Calculated properties

BaCaMg in I4mm; r2SCAN+D3(BJ)-ATM; electronic DOS in a window of about ±0.2 eV centered on the Fermi energy 1.038 states/eV per atom; Fermi velocity averaged over the Fermi surface 3.424 10⁵ m/s
Ba4MgAl in P4/mmm; SCAN+rVV10; electronic DOS in a window of about ±0.2 eV centered on the Fermi energy 0.775 states/eV per atom
BaLaTi2O5 in P4/mmm; MS1; electronic DOS in a window of about ±0.2 eV centered on the Fermi energy 0.365 states/eV per atom
SnSbAs2 in Cm; PBEsol+SOC; electronic DOS in a window of about ±0.2 eV centered on the Fermi energy 0.463 states/eV per atom; Fermi velocity averaged over the Fermi surface 9.005 10⁵ m/s
V2Ni in Fmmm, biaxially strained by +1% in the (010) plane; r2SCAN-L; electronic DOS in a window of about ±0.2 eV centered on the Fermi energy 1.051 states/eV per atom; Fermi velocity averaged over the Fermi surface 3.194 10⁵ m/s; E_strain 2.026 meV per atom; mean biaxial stress (tension positive) 2.543 GPa
antiperovskite Ni3ZnC, biaxially strained by -0.8% in the (001) plane; r2SCAN-L; electronic DOS in a window of about ±0.2 eV centered on the Fermi energy 0.946 states/eV per atom; E_strain 1.817 meV per atom; mean biaxial stress (tension positive) -3.175 GPa
Ti2VSi2 in P4/mbm; LDA (VWN); electronic DOS in a window of about ±0.2 eV centered on the Fermi energy 0.562 states/eV per atom
PdAuAg in I4mm; SOGGA11; electronic DOS in a window of about ±0.2 eV centered on the Fermi energy 0.409 states/eV per atom; Fermi velocity averaged over the Fermi surface 7.818 10⁵ m/s
CsCl-type YZn; r²SCAN; electronic DOS in a window of about ±0.2 eV centered on the Fermi energy 0.914 states/eV per atom; Fermi velocity averaged over the Fermi surface 3.781 10⁵ m/s
Rh2Sn3Pb in Fmm2; TPSS; electronic DOS in a window of about ±0.2 eV centered on the Fermi energy 0.427 states/eV per atom
Hf3MoN in Pm-3m; HSE06; electronic DOS in a window of about ±0.2 eV centered on the Fermi energy 0.379 states/eV per atom
VGeO4 in I-4, uniaxially strained by -3% along [001], zero transverse strain; LDA; electronic DOS in a window of about ±0.2 eV centered on the Fermi energy 0.569 states/eV per atom; spin polarisation near the Fermi level 99.50 %; largest single-site spin moment (m_max) 0.875 μ_B
Y2Ag in I4/mcm; HSE06; electronic DOS in a window of about ±0.2 eV centered on the Fermi energy 1.297 states/eV per atom
2H-elemental silver, biaxially strained by +2% in the (11-20) plane; WC; electronic DOS in a window of about ±0.2 eV centered on the Fermi energy 0.283 states/eV per atom; Fermi velocity averaged over the Fermi surface 13.57 10⁵ m/s
HfAu4 in I4/m, +1% uniaxial strain along [001]; r²SCAN; electronic DOS in a window of about ±0.2 eV centered on the Fermi energy 0.269 states/eV per atom
Sr2Fe2OS2Cl2 in I4/mmm, -1% strain applied along the [001] axis; optB86b-vdW; electronic DOS in a window of about ±0.2 eV centered on the Fermi energy 0.434 states/eV per atom; spin polarisation near the Fermi level -68.11 %; largest single-site spin moment (m_max) 3.460 μ_B
Ni2AuGa in P4/mmm, biaxially strained by +2.4% in the (001) plane; PBEsol; electronic DOS in a window of about ±0.2 eV centered on the Fermi energy 0.376 states/eV per atom; Fermi velocity averaged over the Fermi surface 2.697 10⁵ m/s; E_strain 7.461 meV per atom; mean biaxial stress (tension positive) 3.678 GPa
Ga2Al2N3Sb in C2; r²SCAN; electronic DOS in a window of about ±0.2 eV centered on the Fermi energy 0.033 states/eV per atom
Mg4IrPdGe2 in P-6m2; LDA; electronic DOS in a window of about ±0.2 eV centered on the Fermi energy 0.171 states/eV per atom
CdSn2Se2Te in P3m1; HSE06; electronic DOS in a window of about ±0.2 eV centered on the Fermi energy 0.011 states/eV per atom
Ta4CuAu2 in Cmmm; r²SCAN; electronic DOS in a window of about ±0.2 eV centered on the Fermi energy 0.708 states/eV per atom
Ru2CuAl3 in P3m1, on the lattice of Ag2CuAl3; optB88-vdW; electronic DOS in a window of about ±0.2 eV centered on the Fermi energy 0.695 states/eV per atom
SrCaAuGa in R3m, lattice fixed to that of SrCaRhGa; PBEsol; electronic DOS in a window of about ±0.2 eV centered on the Fermi energy 0.847 states/eV per atom; Fermi velocity averaged over the Fermi surface 3.623 10⁵ m/s; Drude plasma energy ħω_p averaged over directions 4.069 eV; Drude ħω_p (ab-plane component) 4.324 eV; Drude ħω_p (c-axis component) 3.504 eV; ⟨ρλ⟩ (orientational average) 15.63 10⁻¹⁶ Ω m²
Ta2NbAsB2 in Amm2, lattice fixed to that of Ta2NbAsP2; HSE12s; electronic DOS in a window of about ±0.2 eV centered on the Fermi energy 0.535 states/eV per atom